Computed values

| formula | space group | theory | heat of formation [eV per atom] |
|---|---|---|---|
| Co2NbGa | P4/mmm | r2SCAN+rVV10 | -0.18 |
| In36ReTe17Se18 | P3m1 | r2SCAN+rVV10 | -0.45 |
| SrNi2As2 | I4/mmm | DFT-r2SCAN | -0.73 |
| Sr2Ni9Ge | Cmmm | DFT-r2SCAN | -0.08 |